Calculated properties

spinel CdAl$_2$S$_4$ was studied in derived from AMSET without the carriers' screening of phonons (r2SCAN's bands fitted to HSE06's, with spin-orbit coupling), and from the phonons' Boltzmann equation (r2SCAN), where its peak p-type ZT at 600 K with the lattice thermal conductivity scaled from 300 K equals 0.254.
Within derived from AMSET without the carriers' screening of phonons (r2SCAN's bands fitted to HSE06's, with spin-orbit coupling), and from the phonons' Boltzmann equation (r2SCAN+rVV10), Sr-åkermanite (Sr2MgSi2O7) in P-421m is found to have a peak p-type ZT at 600 K with the lattice thermal conductivity scaled from 300 K of 0.047.
Within derived from AMSET without the carriers' screening of phonons (r2SCAN's bands fitted to HSE06's, with spin-orbit coupling), and from the phonons' Boltzmann equation (r2SCAN+rVV10), Be1 Cd4 Te5 in I$\bar{4}$ is found to have a peak p-type ZT at 600 K with the lattice thermal conductivity scaled from 300 K of 0.356.
Au1 Rb1 S3 in C2/c was studied in derived from AMSET without the carriers' screening of phonons (r2SCAN's bands fitted to HSE06's, with spin-orbit coupling), and from the phonons' Boltzmann equation (r2SCAN+rVV10), where its peak p-type ZT at 600 K with the lattice thermal conductivity scaled from 300 K equals 0.51.
Within derived from AMSET without the carriers' screening of phonons (r2SCAN's bands fitted to HSE06's, with spin-orbit coupling), and from the phonons' Boltzmann equation (r2SCAN), sulvanite-type Cu$_3$TaS$_4$ in P$\bar{4}$3m is found to have a peak p-type ZT at 600 K with the lattice thermal conductivity scaled from 300 K of 0.597.
Within derived from AMSET without the carriers' screening of phonons (r2SCAN's bands fitted to HSE06's, with spin-orbit coupling), and from the phonons' Boltzmann equation (r2SCAN), Al2 Cu2 S1 Se3 in C2 is found to have a peak p-type ZT at 600 K with the lattice thermal conductivity scaled from 300 K of 0.23.
O3 Sn2 Sr1 in Pnma was studied in derived from AMSET without the carriers' screening of phonons (r2SCAN's bands fitted to HSE06's, with spin-orbit coupling), and from the phonons' Boltzmann equation (r2SCAN), where its peak p-type ZT at 600 K with the lattice thermal conductivity scaled from 300 K equals 0.118.
Within derived from AMSET without the carriers' screening of phonons (r2SCAN's bands fitted to HSE06's, with spin-orbit coupling), and from the phonons' Boltzmann equation (r2SCAN+rVV10), Mg1 S2 Zn1 in Pna2$_1$ (temperature: 600, bands: hse06, carriers: holes, doping: 19) is found to have a peak p-type ZT at 600 K with the lattice thermal conductivity scaled from 300 K of 0.074.
Al1 N3 Si1 Sr1 in P2$_1$ was studied in derived from AMSET without the carriers' screening of phonons (r2SCAN's bands fitted to HSE06's, with spin-orbit coupling), and from the phonons' Boltzmann equation (r2SCAN), where its peak p-type ZT at 600 K with the lattice thermal conductivity scaled from 300 K equals 0.0193.
Within derived from AMSET without the carriers' screening of phonons (r2SCAN's bands fitted to HSE06's, with spin-orbit coupling), and from the phonons' Boltzmann equation (r2SCAN+rVV10), Sr4Se3S in R-3m is found to have a peak p-type ZT at 600 K with the lattice thermal conductivity scaled from 300 K of 0.034.
Within derived from AMSET without the carriers' screening of phonons (r2SCAN's bands fitted to HSE06's, with spin-orbit coupling), and from the phonons' Boltzmann equation (r2SCAN+rVV10), ZnSc2O4 in Fd-3m is found to have a peak p-type ZT at 600 K with the lattice thermal conductivity scaled from 300 K of 0.050.
In2 S1 Te2 in Cc (temperature: 300) was studied in derived from AMSET without the carriers' screening of phonons (r2SCAN's bands fitted to HSE06's, with spin-orbit coupling), and from the phonons' Boltzmann equation (r2SCAN+rVV10), where its peak p-type ZT at 600 K with the lattice thermal conductivity scaled from 300 K equals 0.285.